Computed values

VASP (PBE-D3) gives ATO-type SiO2 at 250 K and 6 bar (Kr alone) a diffusion barrier of 0.290 RT and a log10 of the Henry adsorption constant in mmol/(g bar) of 1.64.